Computed values

MACE-MPA-0 (machine-learned potential) gives LuScNb2O8 (space group Cm) (remark: without LO-TO splitting) a highest Γ-point phonon frequency of 859 cm^-1.
r2SCAN predicts that Ag2BeGeTe3Se (space group P1) (+3% isotropic strain within the (001) plane) (remark: without LO-TO splitting) has a highest Γ-point phonon frequency of 452 cm^-1.
r2SCAN predicts that K2CuIrH6 (space group P-3m1) (remark: without LO-TO splitting) has a highest Γ-point phonon frequency of 1971 cm^-1.
LDA gives LaCaCsCl6 (space group P312) (remark: doubtful: it relaxed to a cell whose proportions differ from the given one's by over 8%; without LO-TO splitting) a highest Γ-point phonon frequency of 265 cm^-1.
LDA gives VTe2 (space group P-3m1) ([1-100], [0001] shear strain component = +1.2%) (remark: without LO-TO splitting) a highest Γ-point phonon frequency of 292 cm^-1.
HSE06+D3 predicts that HOF (space group P2_12_12_1) (P = 3 GPa) (remark: without LO-TO splitting) has a highest Γ-point phonon frequency of 3433 cm^-1.
PBEsol predicts that KNa2AuS2 (space group Pnnm) (remark: without LO-TO splitting) has a highest Γ-point phonon frequency of 376 cm^-1.
PBEsol predicts that PdIrMg4Ge2 (space group P-6m2) (remark: without LO-TO splitting) has a highest Γ-point phonon frequency of 326 cm^-1.
PBEsol predicts that NbTaSi2C4 (space group P3m1) (-4.5% isotropic strain within the (10-10) plane) (remark: without LO-TO splitting) has a highest Γ-point phonon frequency of 811 cm^-1.
PBEsol gives RhZr2Mg (space group P4mm) (P = 3 GPa) (remark: without LO-TO splitting) a highest Γ-point phonon frequency of 298 cm^-1.
PBEsol predicts that TlAgGeCl6 (space group P312) (remark: without LO-TO splitting) has a highest Γ-point phonon frequency of 286 cm^-1.
BEEF-vdW predicts that FeZrBa2O6 (space group Fm-3m) (remark: without LO-TO splitting) has a highest Γ-point phonon frequency of 679 cm^-1.
HSE06 predicts that Rb5CuSbAs (space group R3m) (remark: without LO-TO splitting) has a highest Γ-point phonon frequency of 250 cm^-1.
PET-OMAD-S (machine-learned potential) predicts that TlCs4I4Cl (space group I4) (-0.8% uniaxial deformation along [100]) (remark: without LO-TO splitting) has a highest Γ-point phonon frequency of 111 cm^-1.
HSE06+D3(BJ) gives Hf3TeSe5 (space group P31m) (remark: without LO-TO splitting) a highest Γ-point phonon frequency of 228 cm^-1.
PBEsol gives PbGaIO6 (space group P312) (+1% (0001) biaxial strain, out-of-plane dimension fixed) (remark: without LO-TO splitting) a highest Γ-point phonon frequency of 656 cm^-1.
r²SCAN+rVV10 gives ordered Rb2S0.5Se0.5 (space group R-3m) (remark: without LO-TO splitting) a highest Γ-point phonon frequency of 169 cm^-1.
r2SCAN predicts that Pt2AuAg3 (space group P4/mmm) (at 3 GPa) (remark: without LO-TO splitting) has a highest Γ-point phonon frequency of 184 cm^-1.
r2SCAN gives Al2In3AsSb4 (space group R3m) (P = 3 GPa) (remark: without LO-TO splitting) a highest Γ-point phonon frequency of 370 cm^-1.
PBEsol predicts that Zn4Hg2Se3Te3 (space group P3m1) (remark: without LO-TO splitting) has a highest Γ-point phonon frequency of 222 cm^-1.
PET-OMat-S+D3(BJ) (machine-learned potential) gives ScTaO4 (space group C2/c) (-1.2% biaxial strain in the (001) plane) (remark: without LO-TO splitting) a highest Γ-point phonon frequency of 818 cm^-1.
PBEsol predicts that WBaAs3 (space group C2/m) (remark: without LO-TO splitting) has a highest Γ-point phonon frequency of 284 cm^-1.
r2SCAN predicts that AuNa3I2 (space group I4/mmm) (remark: without LO-TO splitting) has a highest Γ-point phonon frequency of 160 cm^-1.
r2SCAN predicts that Al2Ga2InSb5 (space group Cm) (remark: without LO-TO splitting) has a highest Γ-point phonon frequency of 316 cm^-1.
PBEsol gives GaAlInB2N5 (space group Cm) (-2.4% biaxial strain in the (001) plane) (remark: without LO-TO splitting) a highest Γ-point phonon frequency of 1032 cm^-1.
PBEsol predicts that CuAgHgSnS4 (space group I-4) (+1.5% biaxial strain in the (001) plane) (remark: without LO-TO splitting) has a highest Γ-point phonon frequency of 323 cm^-1.
rVV10 predicts that MoO2I2 (space group C2/c) (at 4 GPa) (remark: without LO-TO splitting) has a highest Γ-point phonon frequency of 817 cm^-1.
HSE06 gives Sc3La (space group P-6m2) (remark: without LO-TO splitting) a highest Γ-point phonon frequency of 215 cm^-1.
HSE06 predicts that ordered ScP0.25Sb0.75 (space group Cmmm) (remark: without LO-TO splitting) has a highest Γ-point phonon frequency of 281 cm^-1.
r²SCAN+D3(BJ) predicts that TiAs2O6F2 (space group P-3m1) (with the lattice vectors of HfAs2O6F2) (remark: without LO-TO splitting) has a highest Γ-point phonon frequency of 966 cm^-1.
PET-OMat-S+D3(BJ) (machine-learned potential) predicts that Sn3Si2Ge (space group Imm2) (-1% isotropic strain within the (001) plane) (remark: without LO-TO splitting) has a highest Γ-point phonon frequency of 386 cm^-1.
PBEsol gives NbCrN (space group P4/nmm) (remark: without LO-TO splitting) a highest Γ-point phonon frequency of 583 cm^-1.